First-principles data

α-cristobalite SiO₂(101) slab bearing 4.9 single silanols (≡Si-OH) per square nanometer of surface, band of the Al-O stretch of OH bonded to Al and Hf (mixed with the Hf-O stretch of OH bonded to Al and Hf; Hf-O stretch of OH bonded to Hf and Si; one mode per cell) at the reacting site after the step Hf-O-H* + AlMe3 → Hf-O-AlMe2* + CH4 (earlier: HfCl4 binds at O-H and loses Cl as HCl, then H2O replaces the grafted group's Cl with OH, releasing HCl (three times)), in-plane cell area of 1.6 nm²; rev-vdW-DF2 (remark: the product may have lower forms); mean length of the stretching bonds: 1.933 Å
pristine copper (100) substrate, C atom (in C5O5W; bonded to O and W, and to Cu of the surface; one of 4 alike) of reacted W(CO)6 (split into C5O5W (on Cu) and CO (on Cu)), adsorbed at an areal density of 0.99/nm²; PBEsol ΔSCF on r²SCAN+rVV10 geometries (remark: its lab check passed, but had no case like this; other products may be lower); core-level C 1s binding energy (from the Fermi level, calibrated to one measured line): 286.03 eV
H-terminated Si(110) (apart from the reaction site), band of the Si-H stretch of SiH bonded to Ge and two Si (one mode per cell) at the reacting site after the step SiH2Cl2(g) → SiH2Cl* + Cl* (at two bonded surface atoms (bare Si and bare Ge)), in-plane cell area of 1.3 nm²; rev-vdW-DF2 (remark: not checked against measurements; the product may have lower forms); infrared intensity (per cell, field normal to the surface): 4.3 km/mol
hydroxyl-terminated monoclinic HfO₂(1̄11) with 2.3 terminal and 2.3 bridged OH per nm², band of the bend of CH bonded to two C and Hf (the 5th highest in wavenumber of 6 such; 4 modes per cell) at the reacting site after the step O-H* + HfCp2Cl2 → O-Hf(C5H5)2Cl* + HCl, in-plane cell area of 1.3 nm²; rev-vdW-DF2 (remark: not checked against measurements; the product may have lower forms); infrared intensity (per cell, field normal to the surface): 2.3 km/mol